Compound  System  Theory  Remark  Desorption energy of the etch product [eV]
fluorinated anatase TiO2(101) at 10.3 F/nm²  reaction Ti(NMe2)3* + F* → Ti vacancy + TiF(NMe2)3(g) at a top Ti atom (originally bonded to 4 O and 2 F), lateral cell area of 1.16 nm²  r2SCAN+rVV10  not checked against measurements; a state may be metastable  3.04
a-GaF3  reaction Ga(NH3)* + 3 F* → Ga vacancy + GaF3(NH3)(g) at a top Ga atom (originally bonded to 5 F), lateral cell area of 1.39 nm²  ωB97M-V//r2SCAN+rVV10  not checked against measurements; one site of one small amorphous model  2.91
fluorinated α-Al2O3(0001), with 15.3 F per nm²  reaction Al(SCH3)* + 2 F* → Al vacancy + AlF2(SCH3)(g) at a top Al atom (originally bonded to 3 O and 3 F), 1.37 nm² cell  RPBE//r2SCAN+rVV10  not checked against measurements  1.15
β-ZrF4(100) bearing one additional ZrF4 unit  reaction Zr(dmae)* + 3 F* → ZrF3(dmae)(g) (dmae = 2-dimethylaminoethoxide) at the added Zr atom (originally bonded to 6 F), lateral cell area of 1.54 nm²  rev-vdW-DF2//r2SCAN+rVV10  not checked against measurements  2.25
Cl-terminated m-HfO2(-111) (9.2 Cl nm⁻²)  reaction Hf(CH3COO)3* + Cl* → Hf vacancy + HfCl(CH3COO)3(g) at a top Hf atom (originally bonded to 4 O and 3 Cl), lateral cell area of 1.31 nm²  RPBE//r2SCAN+rVV10  not checked against measurements; includes the strain of a crowded layer; may include a rearrangement of the surface  -0.13
α-AlF3(01-12) at its sixfold site  reaction Al(acac)* + 2 F* → Al vacancy + AlF2(acac)(g) at a top Al atom (originally bonded to 6 F), 1.92 nm² cell  r2SCAN+rVV10  not checked against measurements  5.81
α-PdCl2(110) surface  reaction Pd(hfac)* + Cl* → Pd vacancy + PdCl(hfac)(g) at a top Pd atom (originally bonded to 4 Cl), lateral cell area of 1.55 nm²  rev-vdW-DF2//r2SCAN+rVV10  not checked against measurements  3.02
NiCl2(10-14) with one added NiCl2 unit  reaction Ni(NMe2)* + Cl* → NiCl(NMe2)(g) at the added Ni atom (originally bonded to 4 Cl), 1.44 nm² cell  r2SCAN+rVV10  not checked against measurements  1.92
a-HfOF2  reaction Hf(TMEDA)* + 4 F* → Hf vacancy + HfF4(TMEDA)(g) (TMEDA = tetramethylethylenediamine) at a top Hf atom (originally bonded to 6 F), lateral cell area of 1.39 nm²  HSE06-D3(BJ)//r2SCAN+rVV10  not checked against measurements; one site of one small amorphous model  2.63
fluorine-terminated m-ZrO2(-111) with a F surface density of 18.0 nm⁻²  reaction Zr(NMe2)2* + 2 F* → Zr vacancy + ZrF2(NMe2)2(g) at a top Zr atom (originally bonded to 6 F; already out on the surface, 6.4 Å from its lattice site), surface: rebuilt, cell area: 1.33 nm²  HSE06-D3(BJ)//r2SCAN+rVV10  not checked against measurements; includes a rearrangement of the surface; the surface has many rebuilt forms, and lower ones may exist; the surface is metastable, as it has a lower form  3.05
bare MgO(100)  reaction MgCl2(en)* + 2 H* (on O) → Mg vacancy holding 2 H + MgCl2(en)(g) (en = ethylenediamine) at a top Mg atom (originally bonded to 5 O), 1.41 nm² cell  HSE06-D3(BJ)//r2SCAN+rVV10  not checked against measurements; a state may be metastable  3.23
MgF2(110)  reaction Mg(tfac)2* → Mg vacancy + Mg(tfac)2(g) (tfac = trifluoroacetylacetonate) at a top Mg atom (originally bonded to 5 F), 1.58 nm² cell  ωB97M-V//r2SCAN+rVV10  not checked against measurements; a state may be metastable  4.47
(001) facet of SnF4  reaction Sn(Me2amd)2* + 2 F* → Sn vacancy + SnF2(Me2amd)2(g) (Me2amd = N,N'-dimethylacetamidinate) at a top Sn atom (originally bonded to 6 F), lateral cell area of 1.65 nm²  ωB97M-V//r2SCAN+rVV10  not checked against measurements  4.67
pristine (0001) facet of h-La2O3  reaction LaCl3(CO)* + 3 H* (on O) → La vacancy holding 3 H + LaCl3(CO)(g) at a top La atom (originally bonded to 6 O), lateral cell area of 1.20 nm²  HSE06-D3(BJ)//r2SCAN+rVV10  not checked against measurements; a state may be metastable  5.54
(110) facet of CuCl  reaction Cu(OCH3)* → Cu vacancy + Cu(OCH3)(g) at a top Cu atom (originally bonded to 3 Cl), lateral cell area of 1.60 nm²  RPBE//r2SCAN+rVV10  not checked against measurements; the whole slab distorted, so it may not be the real surface  1.81